Calculated properties

Formula & System & Theory & Remark & Result \\
\hline
atomic C adsorbed on Mo(321) & - & optB88-vdW//rev-vdW-DF2 & the same calculation in rev-vdW-DF2 missed its lab check & formation energy (against CH4(g) and H2(g)) 1.03 eV \\
CHCH2CHC adsorbed on the Rh(211) surface & - & RPBE//rev-vdW-DF2 & the same calculation in rev-vdW-DF2 missed its lab check & formation energy (against CH4(g) and H2(g)) 4.81 eV \\
Mo(CH3C(CH2)(CH3)N)((CH3)3CN) adsorbed on Si-terminated Mo3Si(110) & - & rev-vdW-DF2 & this method missed its lab check & formation energy (against Mo(s), CH4(g), NH3(g) and H2(g)) 4.71 eV \\
CHCHCCHCH adsorbed on Si-terminated C49-TiSi2(021) (axes a < c < b) & - & optB88-vdW//rev-vdW-DF2 & the same calculation in rev-vdW-DF2 missed its lab check & formation energy (against CH4(g) and H2(g)) 4.60 eV \\
F_O defect in amorphous InGaZnO4 with a low mass density of 5.53 g cm⁻³ & O site originally coordinated by two Zn (1.84, 1.87 Å) and one In (2.11 Å), Fermi level at the CBM, referenced to ½F2 and ½O2 & HSE06 (relaxed in HSE06) & a learned potential made the glass; not checked against measurements; one site in one model; may include the glass's own relaxation; includes a lasting rearrangement of the glass; the glass itself moved as HSE06 relaxed it & formation energy (charge +1) -1.18 eV \\
CH3C(CH2)(CH3)N on N-terminated ε-TaN(10-11) & - & r2SCAN+rVV10//rev-vdW-DF2 & the same calculation in rev-vdW-DF2 missed its lab check & formation energy (against CH4(g), NH3(g) and H2(g)) 1.26 eV \\
an interstitial O2 molecule in amorphous In-Ga-Zn oxide (In:Ga:Zn = 3:2:1) & at a site beside a void where it rests at charge 0 as a triplet O2 molecule, with O bonded to no metal, and O bonded to In at 2.39 Å, Fermi level at the conduction band minimum, against O2 gas & DD-PBE0 & a learned potential made the glass; not checked against measurements, and a related check on crystals missed; without dispersion; one site in one model & formation energy (charge 0) 1.64 eV; formation energy (charge -1) 0.32 eV; formation energy (charge -2) -0.71 eV \\
NH2NH adsorbed on the (0001) face of ruthenium already covered with 1.3 cyclopentadienyl ligands per square nanometer & lateral cell area: 1.59 nm² & rev-vdW-DF2 & this method missed its lab check on clean surfaces & formation energy (against NH3(g) and H2(g)) 0.28 eV \\